Computed values

* Ca3Zr2SnN6 (C2/m): r2SCAN C46 -6.4 GPa
* InGa2 (P63/mmc): r2SCAN average QTAIM charge of In 0.21 e, average QTAIM charge of Ga -0.11 e
* RbAmO2(CO3) (P63/mmc): r2SCAN maximum local spin magnetic moment μ_spin within a sphere 3.43 Bohr magnetons
* K5PdAuO2 (P4/mmm): r2SCAN+rVV10 shifted to the HSE06 gap calculated blueshift of the absorption onset from the bandgap 0.07 eV, direct-transition absorption onset at α = 10 × 10⁴ cm⁻¹ 1.50 eV, linear absorption coefficient (direct transitions, 589 nm) 4.4 per μm, theoretical maximum power conversion efficiency of a 0.5 μm thick solar cell from direct absorption 29.7 %
* BaNi4As2 (Cmmm): r2SCAN imaginary dielectric function ε2 (interband only) at 3 eV 7.5, imaginary dielectric function ε2 (interband only) at 5 eV 6.6
* YMgSi2 (Pnma): r2SCAN product of resistivity and electron mean free path along the least favourable axis 68.5 ×10⁻¹⁶ Ω m²
* α-Sr2CrO4 (I4/mmm): r2SCAN+U 3d orbital population per Cr atom (occupied states) 4.0, occupied Cr 3d band centre relative to the VBM -3.28 eV, 2p orbital population per O atom (occupied states) 5.1, occupied O 2p band centre relative to the VBM -2.56 eV
* Pd12GaSb3 (P4/mmm): r2SCAN width of the hyperbolic frequency range 0.00 eV, absorptive part ε2 of the interband dielectric function averaged from 800 to 2500 nm 34
* Co2SiO4 (Imma): r2SCAN+U splitting between the top valence band and the next same-spin band 0.01 eV
* Bi3AuO6 (P2/m): r2SCAN shifted to the HSE06 gap static refractive index n(0) 2.43, ε_inf 5.93, refractive index n (λ = 589 nm) 2.57, long-wavelength birefringence 0.170, birefringence at 589 nm 0.202, direct-transition absorption onset at α = 1 × 10⁴ cm⁻¹ 2.69 eV
* CaFeF4 (C2/c): r2SCAN+U electron effective mass in a direction tilted 8 degrees from the c axis 4.2 m_e, me* at 8° from the (100) plane normal 7.6 m_e, electron effective mass along b 10 m_e
* Ca3Ni3PdO8 (R-3m): r2SCAN+U antiferromagnetic transition temperature 23 K, TMF 40 K, Curie–Weiss temperature 35 K, magnon bandwidth W 16 meV, maximum magnon velocity v_max 0.84 km s⁻¹, minimum spin-wave velocity 0.55 km s⁻¹